First-principles data

At the B2GP-PLYP-D3(BJ)//ωB97X-D3(BJ) level, the gas-phase dissociative electron attachment e⁻ + Mo(EtCp)(CO) → Mo(EtCp)⁻ + CO (remark: not checked against measurements; spin-contaminated) shows a thermodynamic threshold energy at 0 K of 1.69 eV.
According to r²SCAN+rVV10//rev-vdW-DF2, SiH2I2(ads) → SiH2I(ads) + I(ads) on C54-TiSi2(131) (Si/Ti termination, a < b < c) (remark: the same calculation in rev-vdW-DF2 missed its lab check; an adsorbate has partly split; it probably has a faster way to split) has an activation barrier relative to the adsorbed reactant of 0.04 eV.
At the HSE06 hybrid DFT level, O-vacancy defect near the interface of an amorphous ZrO2 film on amorphous Al2O3 (0.6 Å into the amorphous ZrO2 from interface 2, at a site bonded to 1 Al + 3 Zr, Fermi level at the VBM of amorphous ZrO2, against O2 molecules) (remark: one site in one model; not checked against measurements) shows an E_form(q = +1) of 2.58 eV and an E_form(q = 0) of 6.07 eV.
At the ωB97M-V/SMD//B3LYP-D4 level, Si–N bond rupture upon HF attack on the silicon nitride model compound Si(NH2)F2-NH2 in aqueous media (3 further explicit waters, etchant at 1 mol/L, associative path) (remark: this method missed its lab check) shows a G(INT3, adduct) − G(separated reactants) at 25 °C of -52.5 kJ/mol, a G_rel (TS4, Si-F formation, 25 °C, zero at separated reactants) of -22.7 kJ/mol, a relative Gibbs energy of intermediate 4 (adduct, 25 °C, separated reactants taken as zero) of -110.5 kJ/mol, a free-energy difference at 25 °C (fifth transition state, with Si–N cleavage, minus separated reactants) of -58.1 kJ/mol and a Gibbs free energy change from the separated reactants to the product complex at 25 °C of -76.4 kJ/mol.